Simulation summary

We ran HSE06+D3(BJ) on Hf_Zr[0] (site 1 of 2) in trigonal Zr2Hf2Se5Te3 (P3m1, #156) (36 atoms/cell) and found that its density of states within about 0.4 eV of the Fermi level is 0.114 states/eV per atom.
When orthorhombic In2Sc3Lu3O (Fmm2, #42) is calculated with WC, the density of states within about 0.4 eV of the Fermi level is 0.948 states/eV per atom.
When a neutral Mo vacancy in Ta2MoN3 (P-6m2) (24-atom cell) is calculated with LDA, the density of states within about 0.4 eV of the Fermi level is 0.327 states/eV per atom.
We ran r2SCAN+SOC on Al_Ag[0] (5-fold site) in tetragonal Al4Ag3AuSr2 (P-4m2, #115) (30 atoms/cell) and found that its density of states within about 0.4 eV of the Fermi level is 0.423 states/eV per atom.
When Pb_Al (8-fold site) in tetragonal Al4CoRh3 (P4/mmm, #123) (1 out of 16) is calculated with MS1, the density of states within about 0.4 eV of the Fermi level is 0.291 states/eV per atom, the spin polarisation near the Fermi level is 28.20 % and the largest spin moment on one atom is 0.973 μB.
We ran optB88-vdW on Pb substituting for Sn (site 2 of 3) in La2Ni3IrSn4 (C222) (1 in 12) and found that its density of states within about 0.4 eV of the Fermi level is 0.666 states/eV per atom.
When Ru_Al in CsCl-type AlFe (1 out of 16) is calculated with r2SCAN (remark: doubtful), the density of states within about 0.4 eV of the Fermi level is 0.645 states/eV per atom, the spin polarisation near the Fermi level is -33.63 %, the net spin moment of the cell is 14.14 μB and the largest spin moment on one atom is 2.332 μB.
We ran r2SCAN on orthorhombic AlY3C3 (Pmma, #51) and found that its density of states within about 0.4 eV of the Fermi level is 0.289 states/eV per atom.
We ran PBEsol on Cu7Si (Fm-3m) and found that its density of states within about 0.4 eV of the Fermi level is 0.286 states/eV per atom.
We ran r2SCAN on Al_Ni (site 2 of 3) in tetragonal Ni3PdFe5Mn (P4mm, #99) (dopant: Al, 6.67%) and found that its density of states within about 0.4 eV of the Fermi level is 0.631 states/eV per atom, its spin polarisation near the Fermi level is -54.13 %, its net spin moment of the cell is 101.5 μB and its largest spin moment on one atom is 3.553 μB.
We ran HSE06 on tetragonal Rh2TaMg (I4/mmm, #139) and found that its density of states within about 0.4 eV of the Fermi level is 0.276 states/eV per atom.
We ran r2SCAN on C_N (next to 1 Nb, 1 Ta and 4 Ti) in tetragonal NbTaTi2N4 (I4/mmm, #139) (1 out of 20) and found that its density of states within about 0.4 eV of the Fermi level is 0.412 states/eV per atom.
We ran r2SCAN+SOC on Cu_Au in rhombohedral SnAu2Ba (R-3m, #166) (1 out of 16) and found that its density of states within about 0.4 eV of the Fermi level is 0.423 states/eV per atom.
When trigonal IrZr3Hf3Sb2 (P31m, #157) is calculated with HSE06, the density of states within about 0.4 eV of the Fermi level is 0.505 states/eV per atom.
When cubic SnPdNiHf (F-43m, #216) is calculated with rev-vdW-DF2, the density of states within about 0.4 eV of the Fermi level is 0.492 states/eV per atom.
When Au_Al (next to 10 Al and 2 Mo) in monoclinic Al5Mo (C2/c, #15) (1 out of 30) is calculated with HISS+SOC, the density of states within about 0.4 eV of the Fermi level is 0.145 states/eV per atom.